CoMnP (space group No. 189) by DFT (LDA) → calculated VBM–CBM gap 0.00 eV